Computed values

Q: What does r2SCAN + Landauer transport give for the Σ9 (111)/(-1-15)[1-10] asymmetric tilt grain boundary in L12 Al3Sc (remark: this method missed its lab check on pure metals' clean boundaries)?
A: The area-normalized resistance is 2.03 fΩ m², the average reflection probability R for electrons incident from the (111) grain is 51.8 %, the average reflection probability R for electrons incident from the (-1-15) grain is 54.6 % and the Landauer conductance per unit area is 0.2625 ×10¹⁵ S/m².

Q: What does r2SCAN-D4/SMD//B3LYP-D4 with no outer waters give for the aqueous conversion of [CoF3(H2O)2]⁻ (trigonal bipyramidal, quartet) to [CoF3(H2O)]⁻ (tetrahedral, quartet) (balanced by liquid water) (remark: not checked against measurements)?
A: The ΔG⦵ at 25 °C is -5.1 kJ/mol.

Task: estimate the LAK on r2SCAN geometries result for an O atom (bonded to 1 In and 3 Zn; 3.19 Å from the defect) at an O vacancy (charge +2; the missing O was bonded to 1 In and 3 Zn; nearest metals Zn at 2.1 Å, In at 2.2 Å, Zn at 2.3 Å, Zn at 2.4 Å and In at 3.4 Å) in amorphous indium-zinc oxide (1:3 In:Zn) (remark: such values missed their lab check; a learned potential made the glass; includes a lasting rearrangement of the glass).
Answer: ¹⁷O quadrupolar coupling constant C_Q -1.68 MHz

Q: What does scalar-relativistic LDA give for a pair of neutral V and Xe atoms in vacuum (lowest electronic state found, relative to the separate atoms) (remark: not checked against measurements)?
A: The pair potential V(r) at r = 0.3 Å is 7877.3 eV, the pair potential V(r) at r = 0.35 Å is 5324.0 eV, the pair potential V(r) at r = 0.4 Å is 3749.1 eV, the pair potential V(r) at r = 0.45 Å is 2722.1 eV, the pair potential V(r) at r = 0.5 Å is 1992.7 eV and the pair potential V(r) at r = 0.6 Å is 1087.4 eV.